DFT results

crystal; symmetry; functional; result
Mg3Hf4Al6; P6/mmm; DFT (r2SCAN); "crystal density 6.30 g/cm3; energy above the convex hull of competing phases 166 meV/atom; crystal binding energy relative to isolated atoms 4.22 eV/atom; DOS at the Fermi level 0.47 per eV per atom"
AsCu4KS4; No. 4; DFT (PBE); "crystal density 4.12 g/cm3; energy above the convex hull of competing phases 18 meV/atom; crystal binding energy relative to isolated atoms 3.40 eV/atom"